Calculated properties

* tetragonal ZrZnGa2 (No. 123): HSE06 elastic stiffness constant C13 59.68 GPa, elastic stiffness constant C33 219.7 GPa, elastic stiffness constant C44 67.97 GPa, Poisson's ratio νH in the Hill approximation 0.225, longitudinal sound speed in the polycrystalline material 5.290 km/s, polycrystalline transverse sound velocity 3.152 km/s
* tetragonal Ti3W2Ru (No. 123): SevenNet-0 (machine-learned potential) (remark: without LO-TO splitting) highest optical phonon frequency at Γ 291 1/cm
* In6WO12 (R-3): PBEsol low-frequency dielectric constant 39.6
* alpha-PbO2-type GeO2, sheared by +4.5% between the [010] and [100] axes: r2SCAN E_strain 10.22 meV atom⁻¹, shear stress σs 7.917 GPa
* tetragonal CdPt5P (No. 123): HSE12 (remark: without LO-TO splitting) highest optical phonon frequency at Γ 330 1/cm
* monoclinic SrCaBi3 (No. 15): HSE06 average volume per atom 34.0 Å^3/atom
* orthorhombic AtCl3 (No. 36): rev-vdW-DF2 average volume per atom 30.9 Å^3/atom
* trigonal Ta4TiC2N3 (No. 156): HSE06 total magnetic moment per atom 0.04 μB per atom
* orthorhombic BaCa2O3 (No. 71), using the BaSr2O3 cell parameters: r2SCAN frequency of the lowest Γ-point optical mode (negative values denote imaginary frequencies) -153.3 1/cm
* InGa2AlP4 (R3m), on the lattice of InGa2AlAs4: AM05 calculated Eg^dir 0.517 eV
* trigonal SrLuZn2Si2 (No. 164): r2SCAN room-temperature resistivity 48.3 μΩ cm
* rhombohedral NaBiSe2 (No. 166): HSE06 calculated electronic band gap 1.69 eV
* orthorhombic Zr3MoIr2 (No. 65): r2SCAN (remark: without LO-TO splitting) highest optical phonon frequency at Γ 227 1/cm
* monoclinic Mg2Sc2MoWO8 (No. 12), under an applied pressure of 15 GPa: r2SCAN (remark: not the ground state) largest local spin magnetic moment μ_spin 1.402 μB
* HfIrCoAl (F-43m): MN12-SX near-Fermi-level density of states (DOS, window half-width ≈ 0.2 eV) 0.186 states/eV per atom, electron spin polarization in an energy window around EF 100 %, largest local spin magnetic moment μ_spin 1.590 μB
* monoclinic Sr4Sn2SiGe3 (No. 8): PET-OMat-S (machine-learned potential) bulk modulus B0 37 GPa